Calculated properties

Crystal	Space group	System	Method	Remark	Computed bandgap [eV]	observed
SrPdP	P-6m2	-	rSCAN	-	0.0	-
NiO2	R-3m	-	HSE06+D3	-	2.7	-
sellaite (magnesium difluoride)	-	-	r2SCAN meta-GGA	-	8.0	optical gap = 11.8 eV (single crystal)
CoNi₃Cu₂Sn₂	Fmmm, orthorhombic	pressure: 6 GPa	HISS	-	0.0	-
HfTi₂S₆	R-3, rhombohedral	-	DD-r2SCANH	-	1.0	-
TlSe-type In₀.₅Ga₀.₅Te	I4/mcm, tetragonal	-	HSE06 hybrid DFT	-	0.2	-
BaCaIn₂Al₂Te₈	P422, tetragonal	-	r2SCAN meta-GGA	-	1.1	-
RbK₂NaCl₄	P2/m, monoclinic	-	HSE06 hybrid DFT	-	6.1	-
ZrOSe	P4/nmm, tetragonal	lattice parameters set to ZrOS values	MN15	-	2.6	-
Sc₂SeI₄	I4/mmm, tetragonal	lattice parameters set to Tl₂SeI₄ values	HSE06 hybrid DFT	-	0.0	-
Fe₂Ni₃Pd	P4/mmm, tetragonal	-	PBEsol+SOC	-	0.0	-
TiSn2Se6	P-31m	-	HSE06+D3(BJ)	doubtful	0.2	-
CsLi2Cl2I	P21/m	-	HSE06 hybrid DFT	-	5.8	-
TaCu	P-6m2, hexagonal	-	DFT-LDA	-	0.0	-
AuRh₃	P-6m2, hexagonal	-	HSE06 hybrid DFT	-	0.0	-
H₃OCl	R3m, rhombohedral	-	DFT-LDA	doubtful: it relaxed to a cell whose proportions differ from the given one's by over 8%	9.0	-
ScRuGa	Cmcm	-	HSE06 hybrid DFT	-	0.0	-
VNb₂CN₂	Amm2, orthorhombic	lattice parameters set to TaNb₂CN₂ values	HSE06 hybrid DFT	-	0.0	-
Pb₂Sn₂HgSe₅	Cm, monoclinic	-	HSE06 hybrid DFT	-	0.8	-
Zn₂SiGePAs₃	P1, triclinic	-	WC	-	0.8	-
Na2AuCoO4	Cm	+1.5% biaxial strain in the (100) plane	r2SCAN meta-GGA	-	1.5	-
ordered Ge₀.₅Si₀.₅C	R3m, rhombohedral	-	DFT-LDA	-	0.4	-
BaY₃Pd	Pm-3m, cubic	-	DFT (PBEsol)	-	0.0	-
LaNiGe	P4/nmm, tetragonal	-	HSE06 hybrid DFT	-	0.0	-